Relaxed structures from a DFT study of AlMe2(OiPr) adsorbed on amorphous HfO2 with 6.7 F per nm²

They can include metastable forms and reference structures, such as a clean host or a free molecule. Learned potentials proposed many of the starting structures, and made any amorphous part.

A slab (AlC5F8H19Hf28O56), relaxed in r2SCAN+rVV10 with the first 49 atoms held:
117
Lattice="11.0452 0 0 -0.3012 10.8186 0 0 0 37" pbc="T T F"
H 3.936 6.808 5
O 4.146 7.473 5.655
H 0.503 1.544 6.021
H 2.618 3.776 6.006
O 1.034 0.885 6.479
O 1.971 3.436 6.627
H 6.892 8.544 6.691
O 1.544 9.102 6.869
O 9.528 8.735 7.066
Hf 3.057 7.979 7.209
H 4.377 10.627 7.22
O 2.018 6.307 7.3
O 4.565 9.685 7.311
O 6.901 8.257 7.61
Hf -0.088 9.996 7.559
O 10.165 4.413 7.75
Hf 2.333 1.742 7.914
O 4.261 1.958 7.916
Hf 1.026 4.792 7.981
H 6.879 6.044 7.958
O 9.872 0.572 8.287
O 6.962 5.309 8.578
O 7.571 2.533 8.751
Hf 8.725 8.243 8.782
O 1.72 0.124 8.932
Hf 5.617 9.168 9.042
O 1.548 3.061 9.13
Hf 8.717 4.309 9.109
O 3.958 7.954 9.117
Hf 5.618 2.347 9.356
O 9.403 6.454 9.389
O 10.53 9.066 9.431
O 5.564 0.263 9.567
Hf 8.797 1.012 9.78
O 7.66 9.826 9.836
O 0.983 5.385 9.872
O 5.046 4.194 9.951
O 6.887 7.56 9.973
O 9.74 2.813 10.215
Hf 6.206 5.764 10.69
O 1.466 8.172 10.661
Hf 0.733 10.249 10.7
Hf -0.152 6.857 10.828
Hf 0.517 3.438 10.92
O 7.726 4.499 10.956
O 4.279 2.079 11.061
O 6.846 1.814 11.203
Hf 3.387 7.977 11.179
O 5.192 9.052 11.168
O 9.921 0.178 11.288
O 0.961 1.491 11.346
O 4.183 6.146 11.361
O 10.299 5.041 11.61
O 2.747 10.173 11.566
Hf 5.191 0.318 11.651
Hf 4.035 3.957 11.811
O 9.41 8.11 11.819
Hf 7.384 8.74 11.768
O 2.045 4.101 12.188
O 6.859 6.859 12.401
Hf 7.393 3.19 12.605
O 5.782 4.402 12.643
O 6.664 10.444 12.602
O 0.384 9.896 12.733
O 0.402 6.857 12.941
Hf 10.733 1.068 12.983
O -0.047 3.135 13.238
O 2.978 8.086 13.236
O 8.794 1.756 13.324
O 4.367 0.198 13.497
O 3.799 2.765 13.538
Hf 10.305 5.115 13.595
O 8.313 4.73 13.748
Hf 2.213 10.104 13.726
Hf 10.133 8.56 13.771
O 7.939 8.668 13.932
O 1.536 1.186 14.002
O 6.42 1.964 14.047
Hf 1.921 3.298 14.122
Hf 7.506 6.61 14.247
Hf 7.729 0.353 14.326
O 3.323 5.182 14.394
Hf 1.922 6.849 14.412
O 9.626 10.534 14.504
O 9.504 6.78 14.62
O 0.858 5.013 14.839
F 5.5 7.139 14.792
Hf 4.59 1.597 14.929
O 0.959 8.604 14.866
F 6.036 0.077 15.571
F 3 10.803 15.612
F 5.201 3.523 15.815
Hf 4.652 5.508 15.79
F 2.886 2.62 15.863
F 6.791 5.547 15.905
F 3.181 7.063 16.062
O 8.479 0.833 16.265
H 8.379 3.457 16.252
Al 9.758 10.72 16.363
H 0.441 2.041 16.649
H 1.431 0.617 16.901
H 10.099 8.148 16.873
H 8.383 8.574 16.889
C 0.435 1.028 17.065
H 6.812 1.718 17.055
C 9.39 8.941 17.122
C 7.876 1.647 17.299
C 8.477 3.037 17.255
H 9.531 3.013 17.536
F 4.271 5.318 17.637
H 7.946 3.696 17.945
H 0.317 1.146 18.149
H 9.429 9.035 18.214
C 8.014 0.967 18.645
H 7.276 10.787 18.62
H 9.065 0.889 18.935
H 7.5 1.551 19.41

A slab (AlC5F8H19Hf28O56), relaxed in r2SCAN+rVV10 with the first 49 atoms held:
117
Lattice="11.0452 0 0 -0.3012 10.8186 0 0 0 37" pbc="T T F"
H 3.936 6.808 5
O 4.146 7.473 5.655
H 0.503 1.544 6.021
H 2.618 3.776 6.006
O 1.034 0.885 6.479
O 1.971 3.436 6.627
H 6.892 8.544 6.691
O 1.544 9.102 6.869
O 9.528 8.735 7.066
Hf 3.057 7.979 7.209
H 4.377 10.627 7.22
O 2.018 6.307 7.3
O 4.565 9.685 7.311
O 6.901 8.257 7.61
Hf -0.088 9.996 7.559
O 10.165 4.413 7.75
Hf 2.333 1.742 7.914
O 4.261 1.958 7.916
Hf 1.026 4.792 7.981
H 6.879 6.044 7.958
O 9.872 0.572 8.287
O 6.962 5.309 8.578
O 7.571 2.533 8.751
Hf 8.725 8.243 8.782
O 1.72 0.124 8.932
Hf 5.617 9.168 9.042
O 1.548 3.061 9.13
Hf 8.717 4.309 9.109
O 3.958 7.954 9.117
Hf 5.618 2.347 9.356
O 9.403 6.454 9.389
O 10.53 9.066 9.431
O 5.564 0.263 9.567
Hf 8.797 1.012 9.78
O 7.66 9.826 9.836
O 0.983 5.385 9.872
O 5.046 4.194 9.951
O 6.887 7.56 9.973
O 9.74 2.813 10.215
Hf 6.206 5.764 10.69
O 1.466 8.172 10.661
Hf 0.733 10.249 10.7
Hf -0.152 6.857 10.828
Hf 0.517 3.438 10.92
O 7.726 4.499 10.956
O 4.279 2.079 11.061
O 6.846 1.814 11.203
Hf 3.387 7.977 11.179
O 5.192 9.052 11.168
O 9.967 0.184 11.247
O 0.994 1.505 11.348
O 4.187 6.145 11.367
O 10.292 5.047 11.609
O 2.782 10.177 11.563
Hf 5.173 0.307 11.651
Hf 4.026 3.959 11.8
O 9.406 8.12 11.807
Hf 7.379 8.724 11.751
O 2.041 4.119 12.189
O 6.858 6.845 12.396
Hf 7.374 3.166 12.631
O 6.683 10.449 12.554
O 5.768 4.37 12.658
O 0.432 9.898 12.716
O 0.4 6.861 12.932
Hf 10.746 1.074 12.973
O -0.054 3.155 13.238
O 2.965 8.109 13.241
O 8.799 1.765 13.306
O 4.362 0.256 13.509
O 3.781 2.804 13.561
Hf 10.285 5.13 13.592
Hf 10.138 8.602 13.748
Hf 2.225 10.128 13.733
O 8.296 4.731 13.762
O 7.907 8.672 13.926
O 1.524 1.207 14.032
Hf 1.896 3.332 14.127
Hf 7.88 0.212 14.249
O 6.451 1.862 14.186
Hf 7.499 6.619 14.249
O 9.585 10.513 14.301
O 3.287 5.245 14.406
Hf 1.889 6.878 14.408
O 9.49 6.813 14.624
F 5.487 7.19 14.749
Hf 4.586 1.664 14.937
O 0.825 5.032 14.85
O 0.932 8.626 14.873
F 5.781 10.24 15.306
F 3.017 10.813 15.621
F 5.18 3.666 15.681
H 10.254 1.885 15.824
Hf 4.621 5.609 15.785
F 2.827 2.684 15.886
F 6.781 5.651 15.951
F 3.158 7.149 16.065
O 8.022 0.355 16.413
H 8.856 2.856 16.35
C 9.632 2.16 16.68
H 10.319 10.393 16.746
Al 6.119 10.562 17.012
C 9.026 0.915 17.3
H 4.253 1.391 17.42
H 5.775 2.316 17.404
H 10.273 2.665 17.405
C 5.342 1.323 17.55
F 4.245 5.359 17.632
H 6.781 8.169 17.616
C 9.757 10.677 17.637
H 5.121 8.497 18.111
C 6.127 8.929 18.06
H 9.276 9.79 18.054
H 8.494 1.211 18.216
H 10.763 0.245 18.376
H 5.397 1.172 18.638
H 6.459 9.059 19.094

A slab (AlC5F8H19Hf28O56), relaxed in r2SCAN+rVV10 with the first 49 atoms held:
117
Lattice="11.0452 0 0 -0.3012 10.8186 0 0 0 37" pbc="T T F"
H 3.936 6.808 5
O 4.146 7.473 5.655
H 0.503 1.544 6.021
H 2.618 3.776 6.006
O 1.034 0.885 6.479
O 1.971 3.436 6.627
H 6.892 8.544 6.691
O 1.544 9.102 6.869
O 9.528 8.735 7.066
Hf 3.057 7.979 7.209
H 4.377 10.627 7.22
O 2.018 6.307 7.3
O 4.565 9.685 7.311
O 6.901 8.257 7.61
Hf -0.088 9.996 7.559
O 10.165 4.413 7.75
Hf 2.333 1.742 7.914
O 4.261 1.958 7.916
Hf 1.026 4.792 7.981
H 6.879 6.044 7.958
O 9.872 0.572 8.287
O 6.962 5.309 8.578
O 7.571 2.533 8.751
Hf 8.725 8.243 8.782
O 1.72 0.124 8.932
Hf 5.617 9.168 9.042
O 1.548 3.061 9.13
Hf 8.717 4.309 9.109
O 3.958 7.954 9.117
Hf 5.618 2.347 9.356
O 9.403 6.454 9.389
O 10.53 9.066 9.431
O 5.564 0.263 9.567
Hf 8.797 1.012 9.78
O 7.66 9.826 9.836
O 0.983 5.385 9.872
O 5.046 4.194 9.951
O 6.887 7.56 9.973
O 9.74 2.813 10.215
Hf 6.206 5.764 10.69
O 1.466 8.172 10.661
Hf 0.733 10.249 10.7
Hf -0.152 6.857 10.828
Hf 0.517 3.438 10.92
O 7.726 4.499 10.956
O 4.279 2.079 11.061
O 6.846 1.814 11.203
Hf 3.387 7.977 11.179
O 5.192 9.052 11.168
O 9.985 0.187 11.248
O 1.016 1.502 11.357
O 4.186 6.154 11.361
O 10.28 5.032 11.602
O 2.82 10.207 11.613
Hf 5.121 0.309 11.687
Hf 7.374 8.719 11.735
Hf 4.022 3.974 11.789
O 9.403 8.125 11.777
O 2.039 4.151 12.182
O 6.881 6.838 12.374
Hf 7.403 3.181 12.597
O 5.779 4.38 12.622
O 6.633 10.444 12.555
O 0.439 9.891 12.706
O 0.38 6.846 12.906
Hf 10.783 1.076 12.989
O -0.016 3.149 13.243
O 2.936 8.094 13.222
O 8.851 1.797 13.267
O 3.79 2.858 13.541
Hf 10.273 5.121 13.585
O 4.396 0.253 13.71
Hf 10.125 8.603 13.734
Hf 2.22 10.098 13.735
O 8.285 4.74 13.777
O 7.902 8.685 13.879
O 1.578 1.171 14.067
Hf 1.92 3.349 14.134
Hf 7.912 0.202 14.171
O 6.521 1.926 14.158
Hf 7.495 6.629 14.24
O 9.598 10.522 14.314
Hf 1.847 6.866 14.394
O 3.278 5.27 14.457
O 9.482 6.819 14.598
F 5.44 7.188 14.589
O 0.81 5.038 14.842
O 0.867 8.587 14.842
Hf 4.727 1.833 14.963
F 5.21 3.794 15.713
F 2.904 10.071 15.729
Hf 4.593 5.746 15.817
F 2.843 2.713 15.87
F 6.748 5.798 15.986
F 3.089 7.224 16.046
F 6.958 10.695 15.951
H 5.536 8.568 16.471
O 4.798 0.984 16.901
H 6.659 2.992 17.337
Al 3.732 10.154 17.313
C 5.143 8.801 17.465
H 7.4 1.394 17.596
F 4.174 5.464 17.651
H 4.757 7.894 17.939
C 6.698 2.123 17.995
H 6.001 9.136 18.053
C 5.325 1.512 18.178
H 4.214 3.358 18.18
H 1.839 0.179 18.369
C 2.296 10.252 18.626
H 1.787 9.283 18.661
H 5.434 0.632 18.83
C 4.321 2.462 18.786
H 3.346 1.989 18.89
H 7.062 2.463 18.967
H 2.63 10.463 19.646
H 4.666 2.767 19.776

A slab (AlC5F8H19Hf28O56), relaxed in r2SCAN+rVV10 with the first 49 atoms held:
117
Lattice="11.0452 0 0 -0.3012 10.8186 0 0 0 37" pbc="T T F"
H 3.936 6.808 5
O 4.146 7.473 5.655
H 0.503 1.544 6.021
H 2.618 3.776 6.006
O 1.034 0.885 6.479
O 1.971 3.436 6.627
H 6.892 8.544 6.691
O 1.544 9.102 6.869
O 9.528 8.735 7.066
Hf 3.057 7.979 7.209
H 4.377 10.627 7.22
O 2.018 6.307 7.3
O 4.565 9.685 7.311
O 6.901 8.257 7.61
Hf -0.088 9.996 7.559
O 10.165 4.413 7.75
Hf 2.333 1.742 7.914
O 4.261 1.958 7.916
Hf 1.026 4.792 7.981
H 6.879 6.044 7.958
O 9.872 0.572 8.287
O 6.962 5.309 8.578
O 7.571 2.533 8.751
Hf 8.725 8.243 8.782
O 1.72 0.124 8.932
Hf 5.617 9.168 9.042
O 1.548 3.061 9.13
Hf 8.717 4.309 9.109
O 3.958 7.954 9.117
Hf 5.618 2.347 9.356
O 9.403 6.454 9.389
O 10.53 9.066 9.431
O 5.564 0.263 9.567
Hf 8.797 1.012 9.78
O 7.66 9.826 9.836
O 0.983 5.385 9.872
O 5.046 4.194 9.951
O 6.887 7.56 9.973
O 9.74 2.813 10.215
Hf 6.206 5.764 10.69
O 1.466 8.172 10.661
Hf 0.733 10.249 10.7
Hf -0.152 6.857 10.828
Hf 0.517 3.438 10.92
O 7.726 4.499 10.956
O 4.279 2.079 11.061
O 6.846 1.814 11.203
Hf 3.387 7.977 11.179
O 5.192 9.052 11.168
O 9.895 0.181 11.303
O 0.951 1.485 11.338
O 4.186 6.144 11.366
Hf 5.181 0.316 11.647
O 10.296 5.048 11.606
O 2.747 10.169 11.551
Hf 4.034 3.957 11.816
O 9.406 8.11 11.819
Hf 7.384 8.743 11.763
O 2.043 4.098 12.191
O 6.859 6.866 12.404
Hf 7.392 3.174 12.623
O 6.65 10.437 12.608
O 5.785 4.388 12.652
O 0.383 9.901 12.723
O 0.396 6.865 12.937
Hf 10.719 1.076 12.982
O -0.056 3.144 13.206
O 2.983 8.091 13.231
O 8.786 1.741 13.391
O 4.337 0.22 13.479
O 3.785 2.77 13.544
Hf 10.303 5.124 13.589
O 8.313 4.739 13.745
Hf 2.208 10.106 13.722
Hf 10.144 8.568 13.762
O 7.945 8.691 13.942
O 1.524 1.186 14
O 6.421 1.943 14.07
Hf 1.907 3.292 14.131
Hf 7.51 6.613 14.247
Hf 7.715 0.284 14.344
O 3.325 5.197 14.389
Hf 1.926 6.85 14.404
O 9.653 10.536 14.509
O 9.503 6.797 14.634
O 0.859 5.024 14.822
F 5.512 7.159 14.798
O 0.965 8.607 14.846
Hf 4.591 1.599 14.924
F 5.665 10.796 15.471
F 2.972 10.808 15.61
H 10.566 2.637 15.742
F 5.191 3.556 15.774
Hf 4.653 5.526 15.784
F 2.899 2.618 15.872
F 6.799 5.558 15.908
F 3.178 7.081 16.057
Al 10.174 0.155 16.301
O 8.35 0.367 16.377
C 10.874 1.97 16.559
H 0.913 2.009 16.662
H 10.024 8.492 17.082
H 7.153 2.526 17.189
H 5.816 1.365 17.428
H 0.479 9.347 17.39
C 10.437 9.459 17.396
H 10.455 2.423 17.466
F 4.269 5.328 17.631
H 6.056 9.737 17.553
C 7.791 0.517 17.708
C 6.809 1.672 17.773
H 7.654 9.231 18.146
C 6.902 10.02 18.178
H 8.641 0.774 18.355
H 10.132 9.602 18.439
H 6.683 1.996 18.808
H 6.555 10.118 19.209

The free adsorbate (AlC5H13O), relaxed in r2SCAN+rVV10:
20
AlC5H13O
Al 0.668 -1.08 -0.43
C 0.771 -2.897 -1.108
H 1.076 -3.593 -0.32
H 1.518 -2.994 -1.901
H -0.185 -3.247 -1.499
C 2.239 -0.025 0.044
H 3.121 -0.649 0.205
H 2.09 0.579 0.942
H 2.49 0.675 -0.76
C -0.915 1.955 -0.547
C -1.513 0.743 0.151
C -1.42 0.86 1.665
O -0.898 -0.449 -0.287
H -1.448 2.868 -0.271
H -0.974 1.838 -1.63
H 0.134 2.077 -0.265
H -2.573 0.672 -0.126
H -1.839 -0.028 2.14
H -0.376 0.959 1.972
H -1.965 1.735 2.025
